Calculated properties

1. K4Co3F12 [C2/m]: r2SCAN+U J_s 0.22 T
2. NiSO4 (nickel sulfate) [#62]: r2SCAN+U electron effective mass 11.00 mₑ
3. InAu5Pd2 [#55]: r2SCAN absorption cross section per unit volume of a small sphere in water from 400 to 700 nm 23 μm²/μm³, absorption cross section per unit volume of a small sphere in water from 700 to 1350 nm 3.5 μm²/μm³
4. Sc2WB6 [P6/mmm]: r2SCAN average volume of scandium atoms by Bader partitioning 8.8 Å^3, average volume of tungsten atoms by Bader partitioning 13.4 Å^3, average volume of boron atoms by Bader partitioning 8.8 Å^3